Simulation summary

[RPBE at r²SCAN's lattice] zinc-blende CdTe (F-43m, no. 216), substitutional P impurity at the Te site, -1 charge state, Td symmetry: average P–Cd bond length (4 bonds of the defect P, 64-site supercell, single k-point) = 2.514 Å
[r²SCAN+rVV10 + harmonic transition-state theory on rescaled rev-vdW-DF2 geometries and vibrations] near-surface diffusion of atomic B into the Ru(10-11) slab, 1.5 B atoms/nm², from the lowest-energy site within 2.15 Å below the surface to the lowest-energy site at a depth of 2.15–4.3 Å (remark: not checked against measurements; a host atom moved far off its site): common logarithm of the first-order rate constant (s⁻¹) at 200 °C = -12.9, common logarithm of the first-order rate constant (s⁻¹) at 300 °C = -8.5, common logarithm of the first-order rate constant (s⁻¹) at 400 °C = -5.3
[G0W0@ωB97X-D3(BJ)//ωB97X-D3(BJ)] gaseous GaHMeCl, name: chlorohydrido(methyl)gallium (remark: not checked against measurements): binding energy of the occupied level numbered 2 from the HOMO, degenerate sets counted once = 11.6 eV, binding energy of the occupied level numbered 3 from the HOMO, degenerate sets counted once = 11.9 eV, binding energy of the occupied level numbered 4 from the HOMO, degenerate sets counted once = 12.2 eV, binding energy of the occupied level numbered 5 from the HOMO, degenerate sets counted once = 14.6 eV, binding energy of the occupied level numbered 6 from the HOMO, degenerate sets counted once = 15.4 eV, binding energy of the occupied level numbered 7 from the HOMO, degenerate sets counted once = 22.6 eV
[HSE] a Si vacancy with added 4 H near the interface of SiO2 on Si0.75Ge0.25(110) strained to Si, 2.9 Å into the Si0.75Ge0.25 from interface 1 (remark: one site in one model; not checked against measurements): binding energy vs. 4 free H atoms (bound if > 0), Fermi energy at the conduction-band minimum of Si₀.₇₅Ge₀.₂₅ = 10.28 eV